Crystal, Space group, Theory, Result
C14H16MgN2O12, #2, r2SCAN+rVV10, distance to the next valence band 0.09 eV
V2CrRu, P4/mmm, r2SCAN, "electrons per atom (filled shells, V 3d) 3.8; band centre from the Fermi level (filled shells, V 3d) -2.36 eV; electrons per atom (filled shells, Cr 3d) 5.2; band centre from the Fermi level (filled shells, Cr 3d) -2.08 eV; electrons per atom (filled shells, Ru 4d) 7.3; band centre from the Fermi level (filled shells, Ru 4d) -3.44 eV"